Q: What does PET-OMat-S (machine-learned potential) give for MnGa4 (space group Im-3m, no. 229)?
A: The cell volume per atom is 17.7 Å3/atom.

In experiments on Li3PO4 (phase not stated), the formation enthalpy is -2095.8 kJ/mol (298.15 K).
Q: What does DFT (LDA) give for Li3PO4 (space group P-43m, no. 215)?
A: The formation energy per atom is -2.50 eV/atom.

Task: estimate the r²SCAN+rVV10 result for Fe2Al3Ga (space group C2) (remark: doubtful).
Answer: electron band mass 3.17 mₑ

Task: estimate the PET-OMAD-S (machine-learned potential) result for MgCu4In (space group F-43m, no. 216) (remark: without LO-TO splitting).
Answer: maximum zone-center phonon frequency (no LO-TO splitting) 302 cm-1